First-principles data

amorphous oxide with a metal composition of In:Ga:Zn = 1:3:6, O atom (neighbours Ga at 1.85 Å (which has 3 O), Zn at 2.02 Å (6 O), Zn at 2.17 Å (4 O), In at 2.25 Å (5 O); 2.42 Å from the defect) at an O vacancy with one H 2.8 Å away (charge 0; as H on metal; the missing O was bonded to 2 In, 1 Ga and 1 Zn; the metals nearest to the vacant site are In at 1.2 Å, Zn at 1.9 Å, Ga at 2.5 Å, In at 3.2 Å and Zn at 3.4 Å)
functional: r2SCAN
remark: not checked against measurements; a learned potential made the glass; it may ionize in a larger cell; this form is never the stable one in HSE06
A_iso(¹⁷O): -46.6 MHz
smallest-magnitude principal value of the ¹⁷O hyperfine tensor: -39.6 MHz
principal value of A(¹⁷O) with the second-largest magnitude: -39.7 MHz
¹⁷O hyperfine principal value (largest in magnitude): -60.6 MHz

interstitial oxygen in amorphous indium gallium oxide (In:Ga = 2:1), site whose relaxed q = 0 state is a peroxy group, bonds in Å: first O to Ga 1.92 and In 2.18, second O to In 2.15 and 2.26
functional: HSE06
remark: a learned potential made the glass; not checked against measurements, and a related check on crystals missed; a single hole may be bound too weakly; one site in one model
effective correlation energy U_eff: -0.93 eV

amorphous SiO2 (low density), reaction Si-O + HCl → Si-Cl + H-O of one molecule with one Si-O bond, single site chosen for a low-energy product: bond length 1.64 Å, Si under attack with 4 O neighbors, departing O with 2 Si neighbors and a bond angle of 134°
functional: rev-vdW-DF2 on r2SCAN+rVV10 geometries
remark: barely checked against measurements; the glass is a bond-switching model; probably about 0.2 eV too low, to judge by coupled cluster on molecules
energy of the activated complex relative to the free gas and the bare glass: 0.99 eV
E_act with respect to the molecule's most favorable state next to the bond: 1.26 eV

AlH(CH3)2I* + Cu* ⟶ Al(CH3)2I* + CuH* on the mixed Al-Cu termination of the θ phase of CuAl2, (101) face
functional: harmonic transition-state theory on r2SCAN+rVV10//rev-vdW-DF2
remark: the same calculation in rev-vdW-DF2 missed its lab check on barriers; an adsorbate has partly split; further bonds break past the saddle
log10 of the reverse rate coefficient in s⁻¹ per surface site at 300 °C, for unit coverages of the reacting species: 11.8

amorphous oxide with a metal composition of In:Ga:Zn = 3:1:2, O atom (bonded to 1 In, 1 Ga and 2 Zn; 3.17 Å from the defect) at interstitial H (charge -1; as H on metal; nearest metals In at 1.9 Å, In at 2.0 Å, Zn at 2.3 Å, Zn at 2.8 Å and In at 3.2 Å)
functional: LAK on r2SCAN geometries
remark: such values missed their lab check; a learned potential made the glass; usually not the lowest form at this charge; the sign means little, as η is near 1
electric quadrupole coupling constant C_Q of the O-17 nucleus: -2.10 MHz

H/Ge(111) at a coverage of one H on every top-layer Ge atom, etch step (*Ge)GeHCl2 + HF(g) + H2O(g) → *GeH + GeHCl2F(g) + H2O(g) (HF breaking the last Ge-Ge back bond, with H2O as the proton's relay), 1.25 nm² supercell
functional: transition-state theory on r2SCAN+rVV10
remark: this method missed its lab check on barriers; a lower path may exist
log10 of the forward rate constant (s⁻¹) at 25 °C, starting from the adsorbed reactant: -23.1
log10 of the forward rate constant (s⁻¹) at 250 °C, starting from the adsorbed reactant: -8.4
log10 of the forward rate constant (s⁻¹) at 600 °C, starting from the adsorbed reactant: -0.6

otherwise pristine InAs(001)-(2×4)β2, reaction H* + H* → H2(g) (recombinative desorption) at a threefold atom at the trench's edge and the dimer atom that it bears (In-H and As-H), surface cell area 2.96 nm²
functional: transition-state theory on rev-vdW-DF2//r2SCAN+rVV10
remark: r2SCAN+rVV10 missed its lab check on barriers
log10 of k in 1/s for the activated step at a temperature of 400 °C: 3.7
log10 of k in 1/s for the activated step at a temperature of 550 °C: 5.5
log10 of k in 1/s for the activated step at a temperature of 700 °C: 6.7

cubic Y2O3 [Ia-3], Ge on Y's site next to N on O's site, charge -1, spin 1/2, on the Y site with 6 O at a mean 2.28 Å, about C1 symmetry, nucleus: Ge with 1 N at 1.82 Å and 2 O at 1.91 to 1.95 Å, part of the defect and with the most spin
functional: HSE06
remark: this charge is never the stable one; the isotropic part lacks core polarization
⁷³Ge hyperfine principal value A_1 (ordered by increasing magnitude): -668 MHz
intermediate-magnitude principal value of the ⁷³Ge hyperfine tensor: -669 MHz
principal ⁷³Ge HFCC of greatest magnitude: -724 MHz

interstitial hydrogen in amorphous indium magnesium oxide (In:Mg = 5:1), mean over samples
functional: HSE06 (relaxed in HSE06)
remark: a learned potential made the glass; the activation energy is too high, to judge by measurements on In-Ga-Zn oxides
percolation barrier for migration, referenced to the deepest site, charge +1: 1.30 eV

Pca2₁ ZrO2 with 6.25% La on cation sites, compensated by vacancies on 1.56% of O sites, +1% biaxial strain relative to the polar phase's (001) plane, lowest-energy orientation for this phase, one Zr30La2O63 SQS cell
functional: LDA
remark: not checked against measurements
shortest cell edge in the pseudocubic setting: 5.015 Å
middle pseudocubic lattice parameter: 5.092 Å
longest pseudocubic axis: 5.291 Å

RuO(CH2CHCHCH2)* → Ru(CH2CHCHCH2)* + O* on Ru(10-15) with 8.9 × 10¹⁴ O atoms/cm² present beforehand, 1.35 nm² surface supercell
functional: rev-vdW-DF2
remark: this method missed its lab check on clean surfaces' barriers; the layer rearranges into a higher form than its reference, and a lower one may exist; the search may have missed a lower arrangement of the layer; the clean surface was searched harder than the layer; it binds differently on the clean surface
change in transition-state energy from the clean surface, with both energies relative to the gas: 3.26 eV

substitutional N on an O site near the amorphous SiO2/amorphous InGaZnO4 interface, d = 0.3 Å from interface 1 into a-SiO2, first shell 1 In / 1 Si / 1 Zn
functional: HSE06
remark: one site in one model
total spin magnetization in charge state +2: 1 Bohr magnetons
shortest bond length of the N atom, to O, charge state +2: 1.306 Å
partial charge of the nitrogen atom from intrinsic atomic orbitals, charge state +2: -0.50 e
Hirshfeld spin on the main spin-bearing atom, O, q = +2: 0.46 Bohr magnetons

gas-phase ligand exchange Ta(N(CH3)2)5 + AlH(CH3)2 → TaH(N(CH3)2)4 + Al(N(CH3)2)(CH3)2
functional: transition-state theory with Eckart tunneling on PW6B95-D3(BJ)//ωB97X-D3(BJ)
remark: not checked against measurements; in ωB97M-V at 300 °C it's limited by collisions, so only an upper bound; overstated, as the saddle lies below the reactants
log₁₀ of the second-order rate constant (cm³ molecule⁻¹ s⁻¹) in the infinite-pressure limit at 100 °C: -9.5
log₁₀ of the second-order rate constant (cm³ molecule⁻¹ s⁻¹) in the infinite-pressure limit at 200 °C: -9.5
log₁₀ of the second-order rate constant (cm³ molecule⁻¹ s⁻¹) in the infinite-pressure limit at 300 °C: -9.4
log₁₀ of the second-order rate constant (cm³ molecule⁻¹ s⁻¹) in the infinite-pressure limit at 400 °C: -9.4

Al2SiO5 (amorphous), one Kr atom, at one cell's bottleneck, in a ring of 5 Al, 1 Si and 6 O atoms, centred 1.09 Å from the nearest atom of the undisturbed glass, closest contact Kr to Al 2.42 Å
functional: PBE0-D3(BJ) on r2SCAN+rVV10 geometries
remark: not checked against measurements; a learned potential made the glass; bonds of the glass change
activation energy for permeation, from the gas phase to the top of the easiest path through the glass: 5.24 eV

InGaZnO4 quenched into the amorphous state at 3 K ps⁻¹, O atom (neighbours Ga at 1.85 Å (which has 5 O), Zn at 2.15 Å (4 O), In at 2.23 Å (6 O), In at 2.25 Å (5 O); 2.44 Å from the defect) at an O vacancy (charge +2; the missing O was bonded to 2 In and 1 Ga; nearest metals Ga at 2.3 Å, In at 2.5 Å, Zn at 2.6 Å, In at 2.9 Å and Zn at 3.2 Å)
functional: r2SCAN with half a core hole
remark: such values missed their lab check; a learned potential made the glass; includes a lasting rearrangement of the glass
oxygen K-edge absorption threshold shift ΔE relative to the same atom in the absence of the defect: 0.42 eV
O K-edge absorption centroid shift relative to the same atom without the defect: 0.02 eV

V_Si near the Si4O5N2/Si(001) interface, site with 4 bonded Si neighbours, 3.4 Å into Si from interface 1
functional: HSE06
remark: one site in one model; a nearby site is lower; a lower state of another sort isn't counted; not converged with the cell's size; this method missed its lab check
Fermi energy relative to the Si VBM at which charge states -1 and -2 are equally stable: 1.13 eV
energy from the -1/-2 defect level up to the conduction band minimum of silicon: 0.00 eV
(-1/-2) charge transition level above the VBM of amorphous Si4O5N2: 3.63 eV
E_CBM(a-Si4O5N2) − ε(-1/-2): 2.37 eV